Simulation summary

ordered CuAlTe$_{0.5}$Se$_{0.5}$S in P1, triclinic was studied in DFT (PBEsol), where its volume equals 20.8 Å³ per atom.

ScInAl2N4 in R-3m was studied in DFT (r2SCAN), where its conduction-band effective mass equals 0.53 mₑ.

Within r²SCAN+D3(BJ), SbTe$_2$ in C2/m, monoclinic is found to have a lowest zone-centre optic mode frequency (negative when imaginary) of 16.67 cm-1.

HfZrMoZn in P4mm was studied in vdW-DF3-opt2, where its enthalpy of formation equals -0.20 eV/atom.

MgZnTe2 in P-4m2 was studied in DFT (r2SCAN), where its computed lowest direct band-gap energy E$_{dir}$ equals 2.105 eV.

Ta3Ni in Pm-3n was studied in DFT (r2SCAN), where its mass density equals 15.38 g cm⁻³, its mean nearest-neighbour (NN) spacing equals 2.607 Å, its a equals 5.065 Å and its avg. NN distance at the Ni site (12 neighbors) equals 2.831 Å.

Within vdW-DF3-opt1, Ca2Mg2AsSe2Cl in Imm2 is found to have a volume of 23.0 Å³ per atom.

ordered MgLaAgSi$_{0.5}$Ge$_{1.5}$ in C2, monoclinic was studied in SevenNet-0 (machine-learned potential), where its arithmetic mean of the Voigt and Reuss shear moduli equals 22.60 GPa, its isotropic Young's modulus in the Voigt–Reuss–Hill (VRH) scheme equals 61.10 GPa, its highest Γ-point phonon frequency of the simulation cell equals 328.6 cm-1, its ΔE$_{mix}$ vs. I$\bar{4}$m2 MgLaAgSi$_2$ and I$\bar{4}$m2 MgLaAgGe$_2$ equals 3.908 meV/atom, its Poisson's ratio (Voigt–Reuss–Hill average) equals 0.352 and its polycrystalline longitudinal elastic wave velocity v$_l$ equals 4.018 km s⁻¹.

Within DFT (r2SCAN), Cd$_5$MgS$_5$Se in P3m1, trigonal (remark: without LO-TO splitting) is found to have a highest Γ-point phonon frequency of 367 cm-1.

PtSi$_2$ in Fm$\bar{3}$m, cubic was studied in optB86b-vdW (remark: doubtful), where its ⟨v$_F$⟩ equals 6.717 10⁵ m/s.

CsCdInBr$_2$Cl$_4$ in C2, monoclinic was studied in DFT (PBEsol), where its Debye temperature from elastic constants equals 124.5 K.

Within LAK, CuAt in F$\bar{4}$3m, cubic is found to have a volume of 32.5 Å³ per atom.